hybrid DFT (HSE06) run on BeCdGe2Sb4 (I-4) finished: energy of formation = 0.01 eV/atom
PET-OMat-S (machine-learned potential) run on MnAuGa (P63/mmc) finished: energy of formation = -0.13 eV/atom
hybrid DFT (HSE06) run on RbCsI2O6 (Pm) finished: energy of formation = -0.88 eV/atom
SCAN run on HfHgSe2 (R-3m) finished: energy of formation = -1.06 eV/atom
DFT (PBEsol) run on InGa3AsN3 (Pm) finished: energy of formation = -0.21 eV/atom
r2SCAN+D4 run on NaSbO2 (C2/c) finished: energy of formation = -1.64 eV/atom
PET-OMAD-S (machine-learned potential) run on Mo3Au2 (I4/mmm) finished: energy of formation = 0.14 eV/atom
PBEsol+D3(BJ) run on CuAgZnGeS4 (I-4) finished: energy of formation = -0.50 eV/atom
rVV10 run on LiZnCl3 (Cmc2_1) finished: energy of formation = -1.60 eV/atom
mBEEF run on Zr2Al (I4/mcm) finished: energy of formation = -0.35 eV/atom
PET-OMat-S (machine-learned potential) run on WMo5 (C2/m) finished: energy of formation = 0.00 eV/atom
DFT (PBEsol) run on Au3Ga2 (P-3m1) finished: energy of formation = -0.17 eV/atom
r2SCAN+rVV10 run on MnPd2 (C2/m) (remark: not the ground state) finished: energy of formation = -0.43 eV/atom
hybrid DFT (HSE06) run on CuFeSe2 (P-4m2) (remark: not the ground state; doubtful: it includes the strain energy of another functional's geometry) finished: energy of formation = -0.36 eV/atom
hybrid DFT (HSE06) run on Mg8SeSTe6 (Pm) finished: energy of formation = -1.14 eV/atom
r2SCAN+D3(BJ) run on ZnIn3PTe4 (P1) finished: energy of formation = -0.45 eV/atom
PET-OMat-S (machine-learned potential) run on Mg2ScSn (P4/mmm) finished: energy of formation = -0.37 eV/atom
DFT (r2SCAN) run on CdNi2Ga (P4/mmm) finished: energy of formation = -0.20 eV/atom
PET-OMat-S (machine-learned potential) run on NiCuIn4 (I422) finished: energy of formation = -0.05 eV/atom
hybrid DFT (HSE06) run on In4AlAs4Sb (R3m) finished: energy of formation = -0.34 eV/atom
hybrid DFT (HSE06) run on HfNbN2 (Pmmn) finished: energy of formation = -1.42 eV/atom
DFT-LDA run on ZnAlSbTe (R3m) finished: energy of formation = -0.26 eV/atom
PET-OMAD-S+D3(BJ) (machine-learned potential) run on Na3SbS2Se2 (Fmm2) finished: energy of formation = -0.80 eV/atom
DFT-LDA run on MgHg2S3 (Imm2) (remark: doubtful: it includes the strain energy of another functional's geometry) finished: energy of formation = -0.65 eV/atom
PET-OMAD-S (machine-learned potential) run on IrCu2Al4 (Cmmm) finished: energy of formation = -0.47 eV/atom
r2SCAN+D3(BJ) run on YAlF6 (Fm-3m) finished: energy of formation = -4.14 eV/atom
DFT (PBEsol) run on BeZnPb2Sb3P (P1) finished: energy of formation = 0.11 eV/atom
vdW-DF-cx run on Rb2LiSb (F-43m) finished: energy of formation = -0.47 eV/atom
TM run on NbZrCN (R3m) finished: energy of formation = -1.21 eV/atom
DFT-LDA run on Sr2CuAgP2 (P-6m2) (remark: doubtful: it includes the strain energy of another functional's geometry) finished: energy of formation = -0.81 eV/atom
DFT (PBEsol) run on SrCuGa3 (I4mm) finished: energy of formation = -0.41 eV/atom
r2SCAN-L run on BaPbCl4 (P4/mmm) finished: energy of formation = -2.10 eV/atom